Computed values

| Formula | System | Method | Remark | In 3d binding energy relative to the average for indium in the defect-free film [eV] |
|---|---|---|---|---|
| amorphous In-Ga oxide (In:Ga = 2:1) | In atom (neighbours O at 2.09, 2.12, 2.13, 2.18 and 2.21 Å; nearest metal Ga at 3.02 Å), defect-free, quenched sample 7 | HSE06 ΔSCF on r2SCAN geometries | not checked against measurements; a learned potential made the glass | 0.15 |
| amorphous oxide with a metal composition of In:Ga:Zn = 3:1:1 | In atom (neighbours O at 2.04, 2.16, 2.39 and 2.51 Å; H at 1.73 Å; nearest metal In at 3.19 Å; 1.73 Å from the defect) at an O vacancy holding one H (charge -1; as H on metal; the missing O was bonded to 2 In and 1 Ga; nearest metals In at 2.0 Å, Ga at 2.2 Å, In at 2.3 Å, In at 3.4 Å and Ga at 3.6 Å) | HSE06 ΔSCF on r2SCAN geometries | not checked against measurements; a learned potential made the glass; metals trap two of the electrons, and in HSE06 such forms are almost never as stable as charge +1; without the cell's charged background, about 0.2 eV higher per unit of positive charge | 0.26 |